An O atom (neighbours Ga at 1.81 Å (which has 4 O), Ga at 1.92 Å (5 O), In at 2.22 Å (5 O); 3.31 Å from the defect) at an O vacancy holding one H (charge -1; as H on metal; the missing O was bonded to 3 In and 1 Ga; nearest metals Ga at 1.5 Å, In at 2.4 Å, In at 2.4 Å, In at 2.5 Å and Ga at 3.6 Å) in amorphous In-Ga oxide (In:Ga = 1:1) was studied in r2SCAN ΔSCF (remark: not checked against measurements; a learned potential made the glass; it may ionize in a larger cell; metals trap two of the electrons, and in HSE06 such forms are almost never as stable as charge +1; without the cell's charged background, about 0.2 eV higher per unit of positive charge), where its ΔBE(O 1s) relative to the O mean in the defect-free film equals -0.79 eV. Os dissolved in nickel monosilicide in Pnma (Δμ_i ≤ 0 and vacancy E_f ≥ 0 as the only bounds on the rich limits, no limits from other compounds) was studied in RPBE on r2SCAN geometries (remark: not checked against measurements), where its Q_int (equilibrium, Ni-rich, from the most stable site) equals 3.63 eV and its Q_int (equilibrium, Si-rich, from the most stable site) equals 4.56 eV. Na incorporated on the Si sublattice in zinc-blende Ge₀.₅Si₀.₅ (ordered approximant, zero net defect charge, unpaired electrons: 1) was studied in HSE06 (partly with r2SCAN force constants) + T-matrix and Boltzmann transport (remark: the same calculation in r2SCAN missed its lab check; leaves out scattering by the defect's spin or reorientation; may not be converged in the phonon mesh; the change in the bonds probably reaches beyond the atoms calculated; rough, as its spin state depends on the k-points; the real, disordered material conducts heat much less well; rough, as an atom is too loosely held to be harmonic), where its concentration of defects at which the phonon thermal conductivity at room temperature falls by 10% equals 1.7e+18 cm⁻³ and its concentration of defects at which the phonon thermal conductivity at room temperature falls by 50% equals 2.2e+19 cm⁻³. Within transition-state theory with Eckart tunneling on CCSD(T)//ωB97X-D3(BJ), the exchange reaction TaHI₄(g) + AlH₃(g) → TaH₂I₃(g) + AlH₂I(g) (remark: not checked against measurements; in ωB97M-V at 300 °C it's limited by collisions, so only an upper bound; overstated, as the saddle lies below the reactants; its basis overbinds saddles with such heavy atoms, so the barrier is probably too low) is found to have a log10 of the high-pressure-limit rate constant (cm³ molecule⁻¹ s⁻¹) at 100 °C of -9.4, a log10 of the high-pressure-limit rate constant (cm³ molecule⁻¹ s⁻¹) at 200 °C of -9.3, a log10 of the high-pressure-limit rate constant (cm³ molecule⁻¹ s⁻¹) at 300 °C of -9.3 and a log10 of the high-pressure-limit rate constant (cm³ molecule⁻¹ s⁻¹) at 400 °C of -9.3.